Simulation summary

formula & space group & case & theory & smallest-magnitude principal component of the carbon-13 HFC tensor [MHz] & principal ¹³C hyperfine coupling constant of intermediate magnitude [MHz] & principal ¹³C hyperfine coupling constant of largest magnitude [MHz] & part of the ¹³C hyperfine constant a$_{iso}$ due to core-electron spin polarization [MHz] \\
\hline
4H-SiC & P6$_3$mc & gold atom occupying a silicon lattice site, 4H polytype, charge 0, spin 3/2, on the hexagonal site of Si, about C3v symmetry, nucleus: C with 4 Si at 1.88 to 1.89 Å, 4.77 Å from the atom with the most spin, mean of 3 alike & DFT-HSE06 & 3.74 & 3.84 & 7.51 & -1.18 \\